V_Hf in ordered Hf₀.₅Zr₀.₅O₂ in Pc, #7 (polar orthorhombic phase, Hf and Zr in alternate (001) planes, charge -1, spin 1/2, about C1 symmetry, nucleus: Zr with 7 O at 2.04 to 2.29 Å, 5.12 Å from the atom with the most spin) was studied in DD-PBE0 on HSE06 geometries (remark: the state is in doubt; the sign means little, as η is near 1), where its quadrupole coupling eQVzz/h of ⁹¹Zr equals 27.4 MHz. A vacancy of O next to a vacancy of O in monoclinic ZrO2 in P21/c (charge -1, spin 1/2, on the O site with 4 Zr at a mean 2.21 Å and the O site with 4 Zr at a mean 2.21 Å, about Ci symmetry, nucleus: Zr with 6 O at 2.05 to 2.26 Å, 3.46 Å from the atom with the most spin, mean of 2 alike) was studied in r2SCAN on HSE06 geometries (remark: not checked against measurements), where its quadrupole coupling eQVzz/h of ⁹¹Zr equals -38.6 MHz. Within DFT-HSE06, Zr_Hf in monoclinic hafnium oxide in P2₁/c, #14 (charge -1, spin 1/2, about C1 symmetry, nucleus: Zr with 7 O at 2.11 to 2.30 Å, part of the defect and with the most spin) (remark: not checked against measurements) is found to have a quadrupole coupling eQVzz/h of ⁹¹Zr of -25.7 MHz and a field-gradient asymmetry η of 0.71. Within DFT-HSE06, Zrᵢ in c-silicon (charge 0, spin 1, about C3v symmetry, nucleus: Zr with 10 Si at 2.48 to 2.83 Å, part of the defect and with the most spin) (remark: not checked against measurements; the ground state is unsure; not fully relaxed) is found to have a quadrupole coupling eQVzz/h of ⁹¹Zr of 9.41 MHz and a field-gradient asymmetry η of 0.00. Within DFT-HSE06, Zr_Si in beta-silicon nitride (charge -1, spin 1/2, about Cs symmetry, nucleus: Zr with 5 N at 2.02 to 2.70 Å, part of the defect and with the most spin) (remark: not checked against measurements) is found to have a quadrupole coupling eQVzz/h of ⁹¹Zr of -42.2 MHz and a field-gradient asymmetry η of 0.63. V_Zr in zirconium silicate in I4₁/amd, #141 (charge -3, spin 1/2, about Cs symmetry, nucleus: Zr with 8 O at 2.10 to 2.31 Å, 4.22 Å from the atom with the most spin) was studied in PBEsol on HSE06 geometries (remark: this charge is never the stable one; the state is in doubt), where its quadrupole coupling eQVzz/h of ⁹¹Zr equals -26.4 MHz and its net spin on the atom (in its Voronoi cell) equals 0.000 electrons.